Computed values

1. GaInTe2, two-dimensional crystal: PBEsol lowest ω_opt(Γ) (< 0 if imaginary) 35.98 cm^-1
2. orthorhombic LuO4Sb (P2_12_12): PBE lowest ω_opt(Γ) (< 0 if imaginary) 95.87 cm^-1
3. L10 GaTi, under uniaxial strain of +2.4% in the [001] direction: r2SCAN lowest ω_opt(Γ) (< 0 if imaginary) 193.6 cm^-1
4. hexagonal Au2Th (P6/mmm), at a pressure of 4.5 GPa: PBEsol lowest ω_opt(Γ) (< 0 if imaginary) 70.03 cm^-1
5. hexagonal GdN2Y (P-6m2): PBEsol lowest ω_opt(Γ) (< 0 if imaginary) -86.89 cm^-1
6. tetragonal Ba2CuHgO4 (P4/mmm): MACE-MPA-0 (machine-learned potential) lowest ω_opt(Γ) (< 0 if imaginary) 43.88 cm^-1
7. TlCaCl3 (Pm-3m): r2SCAN lowest ω_opt(Γ) (< 0 if imaginary) -42.34 cm^-1
8. rock salt BaS, under uniaxial strain of -2% in the [001] direction: PBE lowest ω_opt(Γ) (< 0 if imaginary) 130.5 cm^-1, average high-frequency dielectric constant 4.841; vs lab value: unstrained BaS (rock-salt, Fm-3m): electronic permittivity 4.64
9. CaZn5O6 (P-4m2): rigid-ion Morse (force field) lowest ω_opt(Γ) (< 0 if imaginary) 40.19 cm^-1
10. monoclinic CoGe2Pd (P2_1): PET-OMat-S (machine-learned potential) lowest ω_opt(Γ) (< 0 if imaginary) 75.55 cm^-1
11. 1T-Te2Ti (P-3m1): r²SCAN+rVV10 lowest ω_opt(Γ) (< 0 if imaginary) 102.5 cm^-1
12. cubic As3Ga4P (P-43m): PBEsol (remark: doubtful: the pseudopotential, basis or grid may have caused an error) lowest ω_opt(Γ) (< 0 if imaginary) 138.7 cm^-1
13. anatase-type SnO2 (I41/amd): MACE-MPA-0 (machine-learned potential) lowest ω_opt(Γ) (< 0 if imaginary) 124.6 cm^-1
14. tetragonal CHfNTi (P4/mmm): optB88-vdW lowest ω_opt(Γ) (< 0 if imaginary) 224.2 cm^-1
15. tetragonal Ge2SiSn (P-4m2), under uniaxial strain of -2% in the [100] direction: LDA lowest ω_opt(Γ) (< 0 if imaginary) 58.49 cm^-1
16. fct FePt: EAM (force field) lowest ω_opt(Γ) (< 0 if imaginary) 161.0 cm^-1